Simulation summary

subsurface interstitial O under the Si/Ti-terminated Ti5Si3(0001) surface, the most weakly bound atom of an adsorbed layer of 4.2 O atoms/nm² (2 per cell), with the others left on the surface, most stable site 2.15 to 4.3 Å deep | r2SCAN+rVV10 on rescaled rev-vdW-DF2 geometries (remark: the same calculation in rev-vdW-DF2 missed its lab check on pure metals; the slab may have a lower magnetic state; run without spin, though it may be magnetic) | energy difference ΔE with respect to O at the surface adsorption site: -2.41 eV
subsurface interstitial O under the Si-terminated IrSi(011) surface, axes b < a < c, the most weakly bound atom of an adsorbed layer of 10.2 O atoms/nm² (8 per cell), with the others left on the surface, most stable site up to 2.15 Å deep | rev-vdW-DF2 (remark: this method missed its lab check on pure metals; the layer reconstructs the surface, and other reconstructions may be lower; a whole plane shifted sideways, so it may depend on the slab's size) | energy difference ΔE with respect to O at the surface adsorption site: 1.22 eV
subsurface interstitial O under the Ni-terminated δ-Ni2Si(100) surface, axes b < a < c, 1.9 O atoms/nm², most stable site up to 2.15 Å deep | RPBE on rescaled rev-vdW-DF2 geometries (remark: the same calculation in rev-vdW-DF2 missed its lab check on pure metals; a whole plane shifted sideways, so it may depend on the slab's size) | energy difference ΔE with respect to O at the surface adsorption site: 2.51 eV
subsurface O interstitial at the Al-terminated NiAl(100) surface, 1.5 O atoms/nm², most stable site 2.15 to 4.3 Å deep | RPBE on rescaled rev-vdW-DF2 geometries (remark: the same calculation in rev-vdW-DF2 missed its lab check on pure metals) | energy difference ΔE with respect to O at the surface adsorption site: 3.25 eV